Simulation summary

## gas-phase reaction [In(vinyl)Cl2]2 → 2 In(vinyl)Cl2
ωB97M(2)//PBE0-D3(BJ) results
remark: not checked against measurements
dissociation enthalpy ΔH at 298 K: 126.6 kJ/mol

## HCN* → CH* + N* on Ru(0001) precovered with 7.9 F/nm², 1.02 nm² surface supercell
RPBE//rev-vdW-DF2 results
remark: not checked against measurements
ΔE of reaction with adsorbates at infinite separation: -1.27 eV